ZrAgZn2 [Fm-3m], (110) surface, 11.3 Å film | rev-vdW-DF2 (remark: doubtful: it includes the strain energy of another functional's geometry) | surface formation energy: 1.48 J/m^2
TiSnSSe₃ [Pm], 2D sheet, 1 layer | r2SCAN+D3(BJ) | average nearest-neighbor distance: 2.550 Å | out-of-plane distance between the outermost atoms: 3.140 Å | a-axis lattice constant: 3.608 Å | lattice parameter b: 6.496 Å
2H-YCuO₂ [P6₃/mmc] | HSEsol | calculated largest gap near EF: 3.906 eV | calculated ε(lowest unoccupied) − ε(highest occupied): 3.906 eV [experimental value: YCuO2 (phase not stated): optical gap 3.5 eV]
Mo₃VSeTe₇ [P3m1], As replacing Te (site 6 of 7), 1 in 21 | PBEsol+DMFT | largest lasting magnetic moment of any d shell in the paramagnetic regime: 0.638 Bohr magnetons | max. instantaneous d moment: 1.956 Bohr magnetons
Y₆PdNi [Pmc2₁] | PBEsol | calculated ε(lowest unoccupied) − ε(highest occupied): 0.000 eV
LaPt₂ZnSi(100) surface [P4/nmm], 8.4 Å film | HSE06 (remark: doubtful: it includes the strain energy of another functional's geometry) | surface formation energy: 1.10 J/m^2
orthorhombic GeS [Pnma] | r2SCAN+rVV10 | formation energy from the elements: -0.33 eV per atom [experimental value: formation enthalpy -69 kJ/mol (orthorhombic)]
SrMg₃La₂(110) surface [P4/mmm], 8.4 Å film | HSE06 (remark: doubtful: it includes the strain energy of another functional's geometry) | surface formation energy: 0.70 J/m^2
Y₂BiO₂ [I4/mmm], Zn replacing Bi, 1 in 5 | r2SCAN | a-axis lattice constant: 3.892 Å | c: 13.09 Å | average distance from the impurity site to the 20 nearest atoms: 3.677 Å | relative change in mean atomic volume: -1.797 %
cotunnite HfO₂, Ti replacing Hf, 1 in 16 | HSE06 | ΔE_sub: 1.94 eV
WSi [P4/nmm], As replacing Si, 1 in 16 | OFR2 (remark: doubtful: it includes the strain energy of another functional's geometry) | ΔE_sub: 0.73 eV
Mo₂OsTe₄ [P1̄] | r2SCAN | calculated VBM–CBM gap: 0.50 eV